Computed values

According to r²SCAN ΔSCF on r²SCAN+rVV10 geometries, a surface Zn atom (bonded to 4 O; 1.3 Å below the adsorbate-free surface's top heavy atom; one of 2 alike) beside the adsorbed product of the step O-SnMe3* + H2O → O-SnMe2(OH)* + CH4 (earlier: SnMe4 binds at O-H and loses Me as CH4) on hydroxylated w-ZnO(0001) with a bridging OH coverage of 5.6 nm⁻² (coverage 0.92 × 10¹⁴ cm⁻²) (remark: its lab check passed, but had no case like this; the slab has an unscreened polarization field; the product may have lower forms) has a final-state (screening) part of the Zn 2p3/2 shift (relative to the substrate's own line) of 0.10 eV.